First-principles data

trigonal Co3CuAl2 (space group #156) | PBEsol | lowest zone-center optical phonon frequency (negative if imaginary): 72.22 cm-1